formula  symmetry  measured  theory  result
AgF3  P3221  -  r2SCAN  density ρ 4.77 g/cm³; energy relative to competing phases 17 meV per atom; cohesive energy 2.52 eV atom⁻¹
ZrSb3  P2_1/m, No. 11  -  r2SCAN+D4  density ρ 7.34 g/cm³; energy relative to competing phases 45 meV per atom; DOS at EF 0.26 per eV per atom
Ni2SiO4  Pnma  density = 4.923 g/cm³ (olivine, 298 K, X-ray)  r2SCAN+U  density ρ 4.89 g/cm³; energy relative to competing phases -8 meV per atom
SnNb2AsO7F  Pc, No. 7  -  r2SCAN+rVV10  density ρ 5.19 g/cm³; energy relative to competing phases 53 meV per atom; cohesive energy 5.83 eV atom⁻¹
ordered GaSb0.75As0.25  Pmn2_1, No. 31  -  r2SCAN+rVV10  density ρ 5.56 g/cm³; energy relative to competing phases 23 meV per atom; cohesive energy 3.18 eV atom⁻¹
Ba5Ta4O14  C2/m, No. 12  -  r2SCAN  density ρ 7.81 g/cm³; energy relative to competing phases 74 meV per atom; cohesive energy 6.72 eV atom⁻¹
BeSiN2  P41212  BeSiN2 (wurtzite, P63mc): density = 3.24 g/cm³ (calculated from lattice parameters, X-ray)  r2SCAN  density ρ 3.13 g/cm³; energy relative to competing phases 26 meV per atom; cohesive energy 5.88 eV atom⁻¹
Zr2N  I4_1/amd, No. 141  -  r2SCAN+rVV10  density ρ 6.67 g/cm³; energy relative to competing phases 8 meV per atom; cohesive energy 7.01 eV atom⁻¹; DOS at EF 0.42 per eV per atom
MnNi12Si12  Pmmm, No. 47  -  r2SCAN  density ρ 6.02 g/cm³; energy relative to competing phases 61 meV per atom; cohesive energy 5.02 eV atom⁻¹; DOS at EF 0.29 per eV per atom
Li3In3SiTe4Se4  P2, No. 3  -  r2SCAN+rVV10  density ρ 4.62 g/cm³; energy relative to competing phases 26 meV per atom; cohesive energy 3.32 eV atom⁻¹
Rb5Gd2Sc3O10  Cmcm, No. 63  -  r2SCAN+rVV10  density ρ 5.52 g/cm³; energy relative to competing phases 20 meV per atom; cohesive energy 5.65 eV atom⁻¹
Ni6ScO8  Fm-3m, No. 225  -  r2SCAN  density ρ 5.03 g/cm³; cohesive energy 5.15 eV atom⁻¹; DOS at EF 0.509 per eV per atom